First-principles data

* Si dangling bond with mixed back-bonding (two C, one N) near nitrided-SiO2-covered 4H-SiC(11-20), 0.6 Å into the 4H-SiC from interface 2, total charge 0, reaction: Si-H + H′2 → Si-H′ + HH′: r2SCAN meta-GGA (remark: one path at one site in one model; the same calculation in HSE06 missed its lab check) energy of the initial state relative to the neutral passivated site alone and H2 in the gas 0.68 eV, energy of the transition state relative to the neutral passivated site alone and H2 in the gas 2.74 eV, energy of the final state relative to the neutral passivated site alone and H2 in the gas 0.12 eV